DFT results

ωB97X-D3(BJ) predicts that gaseous RhH(Me-amd)(NH2)(CO) (Me-amd: N,N'-dimethylacetamidinate) (remark: a species has a lower, rearranged form) has an electric dipole moment of 3.02 D.
DFT-PBEsol gives diffusion of the Si vacancy along the coincidence interface of tetragonal WSi2(110) with Si-terminated 3C-SiC(111) (coincidence-site match of 4:9 surface cells, θ = 0.2°, SiC strain -1.7%, -2.5%) (remark: the same calculation in r2SCAN missed its lab check; an idealized interface) an Em along [-111] of 0.68 eV, a migration energy in the plane, orthogonal to [-111] of 0.68 eV, an excess migration barrier over bulk for the easiest direction of 0.01 eV and a migration barrier in the easiest direction minus the bulk's, plus the segregation energy of -0.19 eV.
transition-state theory on r²SCAN+rVV10 gives the reaction Mo(PhEt)2 → C16H19Mo* + H* (by C-H scission; Mo(PhEt)2 = bis(ethylbenzene)molybdenum) at a full inhibitor layer of pyridine (bound by pyridine → C5H4N* + ½ H2; 4.6 per nm²), less one molecule per cell, on clean (110) facet of Mo (1.54 nm² supercell, gas pressure 10 Pa) (remark: not checked against measurements; a spectator ligand has slipped on or left its metal; a structure isn't fully relaxed; assumes that the H is carried off; with estimated vibrations) a log10(r_net / s⁻¹) per site at 150 °C, competing reactions neglected of -13.0, a log10(r_net / s⁻¹) per site at 250 °C, competing reactions neglected of -10.9 and a log10(r_net / s⁻¹) per site at 350 °C, competing reactions neglected of -9.5.
DFT (r2SCAN) predicts that a Ga atom (with a share of the trapped electrons; neighbours O at 1.84, 1.91 and 1.92 Å; nearest metal In at 2.84 Å; 1.83 Å from the defect) at an O vacancy (charge 0; the missing O was bonded to 2 In, 1 Ga and 1 Zn; nearest metals Ga at 1.8 Å, In at 2.1 Å, In at 2.1 Å, Zn at 2.5 Å and Ga at 3.5 Å) in a-InGaZnO (In:Ga:Zn = 5:1:3) (remark: a learned potential made the glass) has a Δns in the atomic sphere relative to the same atom without the defect of 0.07.